First-principles data

According to GGA-PBE, the (0001) surface of ordered W0.25Mo0.75 (R-3m) (4.6 Å thick film) (remark: doubtful) has a DOS within ~0.2 eV of EF of 0.709 states/eV per atom.